Computed values

formula & theory & remark & silicon-hydrogen distance in the activated complex (bond being broken) [Å] & absolute value of the transition-state imaginary frequency, frozen slab [cm^-1] & net Bader charge of the adsorbate at the transition state [e] & change in forward activation energy on including zero-point energy [eV] \\
\hline
elementary step *SiH3F → *SiH2F + *H on tetragonal-phase MoSi2(110) with mixed Mo/Si termination & rev-vdW-DF2 & it probably has a faster way to split & 2.39 & 109 & -0.51 & -0.03 \\